C [#227], substitutional platinum, charge -2, spin 1, about C3v symmetry, nucleus: Pt with 7 C at 1.89 to 2.52 Å, part of the defect and with the most spin by r2SCAN on HSE06 geometries (remark: transition-metal guests' couplings missed their lab check; the ground state is unsure; much of the isotropic part may be the PAW potential's error; the orbital term is left out, and may be large; in a test radical the isotropic part was over 25% off the all-electron value) -> ¹⁹⁵Pt isotropic hyperfine constant -446 MHz
w-AlN, platinum dopant on an aluminum site, charge -2, spin 1/2, about C1 symmetry, nucleus: Pt with 3 N at 2.06 to 2.18 Å, part of the defect and with the most spin by PBEsol on HSE06 geometries (remark: transition-metal guests' couplings missed their lab check; much of the isotropic part may be the PAW potential's error; the orbital term is left out, and may be large) -> ¹⁹⁵Pt isotropic hyperfine constant -617 MHz
wurtzite GaN [#186], platinum interstitial, charge +3, spin 1/2, about C1 symmetry, nucleus: Pt with 6 N at 2.05 to 2.40 Å and 4 Ga at 2.40 to 2.71 Å, part of the defect and with the most spin by DD-PBE0 on HSE06 geometries (remark: transition-metal guests' couplings missed their lab check; this charge is never the stable one; much of the isotropic part may be the PAW potential's error; the orbital term is left out, and may be large) -> ¹⁹⁵Pt isotropic hyperfine constant 182 MHz